r2SCAN+rVV10 gives cubic GaAs(110) on a tetragonal CuInSe$_2$(110) substrate (remark: this method missed its lab check) a conduction-band edge of GaAs above that of CuInSe$_2$ of 0.78 eV.
hybrid DFT (HSE06) gives cubic MgO(100) on a cubic GaAs(100) substrate, lattice match 2 (remark: this method missed its lab check) a conduction-band edge of MgO above that of GaAs of 2.48 eV. In experiments on the interface of GaAs with MgO, the conduction band offset is 2.2 eV (MgO's edge is the higher, n-type GaAs).
hybrid DFT (HSE06) gives cubic Ge(110) on a cubic BeTe(110) substrate (remark: this method missed its lab check) a conduction-band edge of Ge above that of BeTe of -0.72 eV.
r2SCAN+rVV10 with HSE06 band edges gives cubic BeSe(110) on a cubic ZnS(110) substrate (remark: this method missed its lab check) a conduction-band edge of BeSe above that of ZnS of 0.34 eV.
hybrid DFT (HSE06) predicts that F-43m InAs(110) on F-43m AlSb(110) (remark: this method missed its lab check) has a conduction-band edge of InAs above that of AlSb of -1.53 eV. Measurements on the interface of AlSb with InAs find a conduction band offset of 1.35 eV (AlSb's edge is the higher, 300 K).
r2SCAN+rVV10 with HSE06 band edges predicts that cubic ZnSe(100) on a cubic AlAs(100) substrate, lattice match 2 (remark: this method missed its lab check) has a conduction-band edge of ZnSe above that of AlAs of 0.25 eV.
r2SCAN+rVV10 with dielectric-dependent hybrid r2SCAN band edges predicts that F-43m InAs(110) on F-43m CdSe(110) (remark: this method missed its lab check) has a conduction-band edge of InAs above that of CdSe of -0.45 eV.
hybrid DFT (HSE06) gives F-43m InP(110) on F-43m CdS(110) (remark: this method missed its lab check) a conduction-band edge of InP above that of CdS of 0.20 eV. Measurements on the interface of CdS with InP find a conduction band offset of 0.56 eV (InP's edge is the higher).
hybrid DFT (HSE06) predicts that SiC(110) (F$\bar{4}$3m) on a cubic GaN(110) substrate (remark: this method missed its lab check) has a conduction-band edge of SiC above that of GaN of -0.08 eV. Measurements on the interface of SiC with GaN find a conduction band offset of 0.62 eV (in size, on 6H-SiC, type-II).
r2SCAN+rVV10 gives cubic ZnTe(110) on a cubic CdSe(110) substrate (remark: this method missed its lab check) a conduction-band edge of ZnTe above that of CdSe of 1.51 eV. When the interface of ZnTe with CdSe is measured, the conduction band offset is 1.35 eV (ZnTe's edge is the higher, film).
r2SCAN+rVV10 predicts that cubic CdS(110) on a cubic AlAs(110) substrate (remark: this method missed its lab check) has a conduction-band edge of CdS above that of AlAs of -1.07 eV.
r2SCAN+rVV10 gives cubic AlP(100) on a cubic GaP(100) substrate, lattice match 2 (remark: this method missed its lab check) a conduction-band edge of AlP above that of GaP of -0.51 eV.
r2SCAN+rVV10 predicts that cubic CdS(110) on a cubic BeTe(110) substrate (remark: this method missed its lab check) has a conduction-band edge of CdS above that of BeTe of -1.83 eV.
r2SCAN+rVV10 with HSE06 band edges gives F-43m BeTe(110) on F-43m AlAs(110) (remark: this method missed its lab check) a conduction-band edge of BeTe above that of AlAs of 0.64 eV.
r2SCAN+rVV10 with HSE06 band edges predicts that tetragonal CuAlTe$_2$(110) on a cubic AlSb(110) substrate (remark: this method missed its lab check) has a conduction-band edge of CuAlTe$_2$ above that of AlSb of 0.28 eV.
r2SCAN+rVV10 with dielectric-dependent hybrid r2SCAN band edges predicts that I-42d CuAlS2(110) on F-43m BeSe(110) (remark: this method missed its lab check) has a conduction-band edge of CuAlS$_2$ above that of BeSe of -0.18 eV.
r2SCAN+rVV10 gives cubic ZnTe(100) on a cubic AlSb(100) substrate, lattice match 2 (remark: this method missed its lab check) a conduction-band edge of ZnTe above that of AlSb of 0.37 eV.
r2SCAN+rVV10 predicts that tetragonal CuInS$_2$(110) on a cubic GaP(110) substrate (remark: this method missed its lab check) has a conduction-band edge of CuInS$_2$ above that of GaP of -1.11 eV.
r2SCAN+rVV10 with dielectric-dependent hybrid r2SCAN band edges gives cubic GaAs(110) on a cubic Ge(110) substrate (remark: this method missed its lab check) a conduction-band edge of GaAs above that of Ge of 0.12 eV. As measured, the interface of Ge with GaAs has a conduction band offset of 0.268 eV (GaAs's edge is the higher, 300 K).
r2SCAN+rVV10 with dielectric-dependent hybrid r2SCAN band edges predicts that cubic InP(110) on a cubic CdSe(110) substrate (remark: this method missed its lab check) has a conduction-band edge of InP above that of CdSe of 0.32 eV.
r2SCAN+rVV10 with HSE06 band edges predicts that tetragonal CuGaTe$_2$(110) on a cubic InP(110) substrate (remark: this method missed its lab check) has a conduction-band edge of CuGaTe$_2$ above that of InP of 0.48 eV.
r2SCAN+rVV10 with dielectric-dependent hybrid r2SCAN band edges gives cubic ZnS(100) on a cubic AlP(100) substrate, lattice match 2 (remark: this method missed its lab check) a conduction-band edge of ZnS above that of AlP of 1.03 eV.
r2SCAN+rVV10 with HSE06 band edges gives cubic InAs(100) on a cubic InP(100) substrate, lattice match 2 (remark: this method missed its lab check) a conduction-band edge of InAs above that of InP of -0.69 eV. When the interface of InP with InAs is measured, the conduction band offset is 0.5 eV (InP's edge is the higher).
hybrid DFT (HSE06) predicts that cubic AlSb(110) on a cubic CdSe(110) substrate (remark: this method missed its lab check) has a conduction-band edge of AlSb above that of CdSe of 1.45 eV.